| Crystal | Space group | Case | Theory | Result | measured |
|---|---|---|---|---|---|
| CaCu5-type lanthanum pentanickel | #191 | at 4 GPa | GGA-PBEsol | lattice constant a 4.879 Å; c-axis length 3.894 Å; density 8.943 g/cc; mean nearest-neighbour (NN) spacing 2.472 Å; smallest first-neighbour distance of lanthanum 2.817 Å; longest La–neighbour distance in the first coordination sphere 3.121 Å | LaNi5 (CaCu5 type, P6/mmm) at ambient pressure: a = 5.02, c = 3.98 Å; LaNi5 (P6/mmm) at ambient pressure: density 8.3 g/cm³ |
| CdMn<sub>4</sub>S<sub>5</sub> | #166 | (0001) biaxial strain, ε = -0.75% | GGA-PBEsol | lattice constant a 3.524 Å; c-axis length 44.59 Å; density 5.115 g/cc; mean nearest-neighbour (NN) spacing 2.494 Å; smallest first-neighbour distance of manganese 2.456 Å; longest Mn–neighbour distance in the first coordination sphere 2.491 Å | - |
| CoPdPt<sub>2</sub>Ge<sub>2</sub>Si<sub>2</sub> | #107 | (001) biaxial strain, ε = +1.5% | GGA-PBEsol | lattice constant a 4.848 Å; c-axis length 9.805 Å; density 10.91 g/cc; mean nearest-neighbour (NN) spacing 2.396 Å; smallest first-neighbour distance of cobalt 2.281 Å; longest Co–neighbour distance in the first coordination sphere 2.544 Å | - |
| In<sub>4</sub>PAs<sub>2</sub>Sb | #160 | - | GGA-PBE | lattice constant a 4.413 Å; c-axis length 43.36 Å; density 5.191 g/cc; mean nearest-neighbour (NN) spacing 2.668 Å; smallest first-neighbour distance of phosphorus 2.577 Å; longest P–neighbour distance in the first coordination sphere 2.660 Å | - |
| TaSbO<sub>5</sub> | #107 | at 6 GPa | GGA-PBE | lattice constant a 5.293 Å; c-axis length 8.947 Å; density 5.071 g/cc; mean nearest-neighbour (NN) spacing 1.881 Å; smallest first-neighbour distance of tantalum 1.836 Å; longest Ta–neighbour distance in the first coordination sphere 1.917 Å | - |
| CuCo<sub>2</sub>O<sub>2</sub>S<sub>2</sub> | #74 | uniaxial [001] strain of +1% | GGA-PBEsol | lattice constant a 5.843 Å; unit cell dimension b 6.477 Å; c-axis length 8.534 Å; density 5.707 g/cc; mean nearest-neighbour (NN) spacing 2.020 Å; smallest first-neighbour distance of copper 2.066 Å | - |
| HfZr2CN2 | I4mm | +0.8% biaxial strain in the (001) plane | GGA-PBE | lattice constant a 3.285 Å; c-axis length 13.86 Å; density 8.902 g/cc; mean nearest-neighbour (NN) spacing 2.290 Å; smallest first-neighbour distance of zirconium 2.298 Å; longest Zr–neighbour distance in the first coordination sphere 2.356 Å | - |
| TiSiO4 | C2 | +1% biaxial strain in the (001) plane | GGA-PBE | lattice constant a 5.700 Å; unit cell dimension b 9.873 Å; c-axis length 9.068 Å; density 1.822 g/cc; mean nearest-neighbour (NN) spacing 1.684 Å; smallest first-neighbour distance of titanium 1.814 Å | - |
| ordered Ge<sub>0.5</sub>Si<sub>0.5</sub>O<sub>2</sub> | #4 | (001) biaxial strain, ε = -1.5% | GGA-PBEsol | lattice constant a 4.918 Å; unit cell dimension b 4.958 Å; c-axis length 7.046 Å; density 3.184 g/cc; mean nearest-neighbour (NN) spacing 1.665 Å; smallest first-neighbour distance of germanium 1.744 Å | - |
| WMoS<sub>2</sub>Te<sub>2</sub> | #187 | - | rev-vdW-DF2 | lattice constant a 3.335 Å; c-axis length 13.31 Å; density 7.760 g/cc; mean nearest-neighbour (NN) spacing 2.579 Å | - |
| MgHgV3O8 | P63mc | - | PBE+U | lattice constant a 5.986 Å; c-axis length 10.23 Å | - |
| zincblende tin monocarbide | - | at 8 GPa | GGA-PBE | lattice constant a 4.993 Å; density 6.976 g/cc; mean nearest-neighbour (NN) spacing 2.162 Å; smallest first-neighbour distance of carbon 2.162 Å; longest C–neighbour distance in the first coordination sphere 2.162 Å; volumetric strain -5.565 % | - |
| RuNi<sub>3</sub>Ge<sub>4</sub> | #6 | - | GGA-PBEsol | lattice constant a 5.565 Å; unit cell dimension b 3.181 Å; c-axis length 6.103 Å; density 8.726 g/cc; mean nearest-neighbour (NN) spacing 2.361 Å; β (conventional cell) 90.20 degrees | - |
| lanthanum yttriate | #8 | (001) biaxial strain, ε = -1% | LDA | lattice constant a 14.24 Å; unit cell dimension b 3.506 Å; c-axis length 8.859 Å; density 6.326 g/cc; mean nearest-neighbour (NN) spacing 2.249 Å; smallest first-neighbour distance of oxygen 2.180 Å | - |
| LaYTe<sub>6</sub> | #38 | (001) biaxial strain, ε = +0.5% | PBE+D3(BJ) | lattice constant a 4.351 Å; unit cell dimension b 4.349 Å; c-axis length 25.59 Å; density 6.812 g/cc; mean nearest-neighbour (NN) spacing 3.138 Å; smallest first-neighbour distance of tellurium 3.076 Å | - |
| Pt3NiGeSi3 | Pm | -1.6% biaxial strain in the (001) plane | GGA-PBE | lattice constant a 5.456 Å; unit cell dimension b 3.534 Å; c-axis length 6.148 Å; density 11.22 g/cc; mean nearest-neighbour (NN) spacing 2.392 Å; smallest first-neighbour distance of platinum 2.356 Å | - |